{"compound": "Chevrel-phase lanthanum molybdenum sulfide", "system": "neutral S_i, 30-atom supercell, referenced to the pure elements", "method": "PET-OMat-S (machine-learned potential)", "E_form [eV]": 1.91}
{"compound": "MgPd5P", "space_group": "P4/mmm", "system": "neutral Mg-on-P antisite, 28-atom cell, from the pure elements", "method": "PET-OMAD-S (machine-learned potential)", "E_form [eV]": 2.23}
{"compound": "B2 NiMn", "space_group": "Pm-3m", "system": "neutral Mn vacancy, 32-atom cell, Ni-rich", "method": "r2SCAN meta-GGA", "remark": "doubtful: it includes the strain energy of another functional's geometry", "E_form [eV]": 1.49}
{"compound": "TaNb3N4", "space_group": "C2, #5", "system": "neutral Nb_Ta, 32-atom supercell, referenced to the pure elements", "method": "vdW-DF-cx", "remark": "doubtful: it includes the strain energy of another functional's geometry", "E_form [eV]": -0.03}
{"compound": "Ni3Al5", "space_group": "C2/m, #12", "system": "neutral Va_Ni (site 1 of 2), supercell of 32 atoms, under aluminum-rich conditions", "method": "DFT (PBEsol)", "E_form [eV]": 1.07}
{"compound": "alpha-tin", "space_group": "Fd-3m, #227", "system": "neutral Li_i, 32-atom supercell, referenced to the pure elements", "method": "DFT (PBE)", "E_form [eV]": -0.32}
{"compound": "CsCaCl3 (cesium calcium chloride)", "space_group": "Cmmm, #65", "system": "neutral Li_i, biaxial ε∥ = -1.5%, (110) plane in the ordered lattice's basis, cell size 30 atoms, μi at pure-element values", "method": "DFT (PBE)", "E_form [eV]": 1.91}
{"compound": "Hf4TiS2Se8", "space_group": "P3m1, #156", "system": "neutral Ti_Hf (site 1 of 4), 45-atom supercell, referenced to the pure elements", "method": "r2SCAN+D3(BJ)-ATM", "remark": "doubtful: it includes the strain energy of another functional's geometry", "E_form [eV]": 0.79}